First-principles data

## TaMo in P4mm, neutral Ta vacancy (next to 8 Mo), 24-atom cell
HSE06 results
density of states within about 0.4 eV of the Fermi energy: 0.668 states/eV per atom

## MgIrNiGa in F-43m, no. 216, Pd-for-Ni substitution (Pd<sub>Ni</sub>), 1 in 8
PBEsol results
density of states within about 0.4 eV of the Fermi energy: 0.391 states/eV per atom

## Sc3Ru2Ni in P4/mmm
PBEsol results
density of states within about 0.4 eV of the Fermi energy: 0.546 states/eV per atom
polycrystalline shear modulus in the Voigt-Reuss-Hill approximation: 64.31 GPa
VRH-averaged elastic modulus E: 167.7 GPa
C<sub>11</sub>: 261.9 GPa
C<sub>12</sub>: 84.66 GPa
C<sub>13</sub>: 85.14 GPa

## Zr<sub>5</sub>S<sub>8</sub> in C2/m, no. 12, neutral Zr vacancy (V<sub>Zr</sub>) (site 3 of 3), 26-atom cell
PBEsol results
density of states within about 0.4 eV of the Fermi energy: 0.325 states/eV per atom

## MnNi3S4 in P-43m, N substituting for S, 1 in 16
PBEsol results
density of states within about 0.4 eV of the Fermi energy: 0.590 states/eV per atom

## ZrCuGeAs in P4/nmm, no. 129
HSE06 results
density of states within about 0.4 eV of the Fermi energy: 0.155 states/eV per atom

## C15 TiCo<sub>2</sub>
PBEsol results
density of states within about 0.4 eV of the Fermi energy: 1.404 states/eV per atom
largest local spin magnetic moment μ<sub>spin</sub>: 0.000 μ_B

## niobium gallium carbide MAX phase, Au-for-Nb substitution (Au<sub>Nb</sub>), 25% Au
rSCAN results
density of states within about 0.4 eV of the Fermi energy: 0.426 states/eV per atom

## FeCu2Al2In2 in F222
PBEsol results
density of states within about 0.4 eV of the Fermi energy: 0.565 states/eV per atom
spin polarization P close to the Fermi level: -26.35 %
largest local spin magnetic moment μ<sub>spin</sub>: 0.549 μ_B
ΔE<sub>mix</sub> vs. I4/mmm FeCu<sub>2</sub>Al<sub>4</sub> and I4/mmm FeCu<sub>2</sub>In<sub>4</sub>: 64.92 meV/atom

## CaMg<sub>2</sub>LaAg<sub>4</sub> in R-3m, no. 166, neutral Mg-on-La antisite defect (Mg<sub>La</sub>), 32-atom cell
vdW-DF2 results
density of states within about 0.4 eV of the Fermi energy: 0.549 states/eV per atom

## La<sub>8</sub>AsP<sub>3</sub>Te<sub>4</sub> in R-3m, no. 166, neutral La vacancy (V<sub>La</sub>) (next to 3 P and 3 Te), 32-atom cell
PBEsol results
density of states within about 0.4 eV of the Fermi energy: 0.357 states/eV per atom

## CaLa<sub>3</sub>Se<sub>4</sub> in Pm-3m, no. 221, neutral Ca vacancy (V<sub>Ca</sub>), 32-atom cell
HSE06 results
remark: doubtful
density of states within about 0.4 eV of the Fermi energy: 0.354 states/eV per atom

## Ba<sub>2</sub>Pd<sub>6</sub>BSb in C2/m, no. 12
r²SCAN+SOC results
remark: doubtful: the average over energy may be far from the value at the Fermi level itself, and can even change the other way
density of states within about 0.4 eV of the Fermi energy: 0.480 states/eV per atom

## CoPt<sub>5</sub> in Amm2, no. 38
PBEsol results
density of states within about 0.4 eV of the Fermi energy: 1.384 states/eV per atom
spin polarization P close to the Fermi level: -32.62 %
largest local spin magnetic moment μ<sub>spin</sub>: 2.135 μ_B

## CaNi<sub>4</sub>Ga<sub>8</sub> in C2/m, no. 12
HSE06 results
density of states within about 0.4 eV of the Fermi energy: 0.267 states/eV per atom

## ZrW<sub>2</sub>MoN<sub>2</sub> in P4mm, no. 99
PBEsol results
density of states within about 0.4 eV of the Fermi energy: 0.624 states/eV per atom
polycrystalline shear modulus in the Voigt-Reuss-Hill approximation: 91.77 GPa
VRH-averaged elastic modulus E: 247.0 GPa
C<sub>11</sub>: 424.9 GPa
C<sub>12</sub>: 270.9 GPa
C<sub>13</sub>: 207.8 GPa

## Hf<sub>4</sub>Co<sub>7</sub>Ge<sub>6</sub> in Im-3m, no. 229, vanadium-for-Co substitution (6-fold site), 1 in 14
HSE06 results
density of states within about 0.4 eV of the Fermi energy: 0.300 states/eV per atom

## TiCuAl<sub>6</sub> in P4/mmm, no. 123
PBEsol results
density of states within about 0.4 eV of the Fermi energy: 0.513 states/eV per atom

## TiVWFe5Co4 in P1
r2SCAN results
remark: doubtful
density of states within about 0.4 eV of the Fermi energy: 0.820 states/eV per atom
spin polarization P close to the Fermi level: -70.97 %
largest local spin magnetic moment μ<sub>spin</sub>: 2.199 μ_B

## L21 TiCu<sub>2</sub>Al, Ca-for-Ti substitution (Ca<sub>Ti</sub>), 1 in 8
PBEsol results
density of states within about 0.4 eV of the Fermi energy: 0.378 states/eV per atom

## A15 V3Ge in Pm-3n, Mn substituting for Ge, 1 in 8
PBEsol results
density of states within about 0.4 eV of the Fermi energy: 1.161 states/eV per atom

## ordered Sr<sub>0.5</sub>Ca<sub>0.5</sub>N<sub>2</sub> in C2, no. 5
PBEsol results
density of states within about 0.4 eV of the Fermi energy: 0.445 states/eV per atom
polycrystalline shear modulus in the Voigt-Reuss-Hill approximation: 35.38 GPa
VRH-averaged elastic modulus E: 90.80 GPa
Hill-averaged Poisson ratio: 0.283

## NiCu in Pnma, no. 62
PBEsol results
density of states within about 0.4 eV of the Fermi energy: 1.300 states/eV per atom
spin polarization P close to the Fermi level: -14.96 %
largest local spin magnetic moment μ<sub>spin</sub>: 0.185 μ_B

## HfRh<sub>2</sub>Ag in P4/mmm, no. 123, neutral Hf-on-Ag antisite defect (Hf<sub>Ag</sub>), 32-atom cell
r2SCAN results
remark: doubtful
density of states within about 0.4 eV of the Fermi energy: 0.425 states/eV per atom

## orthorhombic Ag<sub>3</sub>Sn
AM05 results
density of states within about 0.4 eV of the Fermi energy: 0.251 states/eV per atom

## Ba<sub>2</sub>Pd<sub>3</sub>In in R-3m, no. 166, neutral N interstitial (N<sub>i</sub>), 24-atom cell
PBEsol results
density of states within about 0.4 eV of the Fermi energy: 0.503 states/eV per atom

## Pt<sub>2</sub>CuAl in P4/mmm, no. 123, Sb-for-Cu substitution (Sb<sub>Cu</sub>), 1 in 8
r²SCAN+D3(BJ) results
density of states within about 0.4 eV of the Fermi energy: 0.262 states/eV per atom

## Sc<sub>4</sub>BiSb<sub>2</sub> in I-42d, no. 122, neutral Sb vacancy (V<sub>Sb</sub>), 28-atom cell
PBEsol results
density of states within about 0.4 eV of the Fermi energy: 1.083 states/eV per atom

## Ti<sub>2</sub>GaN MAX phase
HSE06 results
density of states within about 0.4 eV of the Fermi energy: 0.308 states/eV per atom

## TaPdCu<sub>4</sub> in F-43m, no. 216, neutral Pd vacancy (V<sub>Pd</sub>), 24-atom cell
r2SCAN results
density of states within about 0.4 eV of the Fermi energy: 0.479 states/eV per atom

## MoVPt<sub>2</sub>Se<sub>8</sub> in P2, no. 3, neutral Se vacancy (Vac<sub>Se</sub>) (site 2 of 4), 24-atom cell
rVV10 results
remark: doubtful: the average over energy may be far from the value at the Fermi level itself, and can even change the other way
density of states within about 0.4 eV of the Fermi energy: 0.416 states/eV per atom

## ordered Hf<sub>0.5</sub>Ti<sub>0.5</sub>TaO<sub>4</sub> in Cm, no. 8
BEEF-vdW results
density of states within about 0.4 eV of the Fermi energy: 0.272 states/eV per atom